DFT results

Ba2CuRhN2 in C2/c by r2SCAN → cell volume per atom 22.6 Å3/atom
defect chalcopyrite mercury thiogallate in I-4 by an optimally tuned hybrid with spin-orbit coupling → calculated energy band gap 2.98 eV; vs expt.: band gap 2.84 eV (defect chalcopyrite, 298 K)
half-Heusler ZrIrSb by r²SCAN, averaged at 300 K → mean hole effective mass mh* 0.59 m_e
AsO2 (arsenic dioxide) in Pnma by r²SCAN with independent particles and G0W0's gap, at long wavelengths → Δn(ω→0) in the IPA 0.021, n(0) (IPA) 1.77
Be10P2Se7 in P3m1 by HSE06 → calculated minimum direct energy gap 3.08 eV
Rb2KPOS3 in Cm by r2SCAN → cell volume per atom 26.7 Å3/atom
BaSn2Te2S in Pm by HSE06 → calculated energy band gap 0.76 eV
IrPd6Pt9P2 in Cm by r2SCAN → avg. imaginary dielectric constant from band-to-band transitions (800–2500 nm) 75.6, mean absorption cross section per unit volume of a small sphere in water at wavelengths from 700 to 1350 nm 3.0 μm² per μm³, mean absorption cross section per unit volume of a small sphere in water at wavelengths from 400 to 700 nm 14.4 μm² per μm³
YbRu2P2 in I4/mmm by r2SCAN → room-temperature resistivity 11.3 μΩ·cm
NaBa3Cl7 in P63 by r²SCAN+rVV10 → maximum thickness-mode coupling k_t² for longitudinal bulk acoustic waves 0.3 %, largest d33 over all crystal orientations 8.2 pC/N, maximum longitudinal piezoelectric stress coefficient 0.10 C/m2, maximum effective transverse piezoelectric coefficient e31,f 0.18 C/m2, maximum piezoelectric voltage constant g33 107.4 mV m/N, largest ratio of the squared effective piezoelectric coefficient e31,f to the absolute permittivity 0.4 GPa
CdSn9Sb2O24 in P2 by r2SCAN → energy separation to the next band at the valence band maximum 0.28 eV, minimum CB to CB+1 separation ΔE_min around the CBM 1.02 eV, minimum splitting between the top two valence bands near the VBM 0.06 eV, energy separation between the CBM and the opposite-spin conduction band edge 0.00 eV, splitting between the spin-up and spin-down valence band maxima 0.00 eV
CaRu2Si2 in I4/mmm by r2SCAN → net magnetization 0.00 μB per atom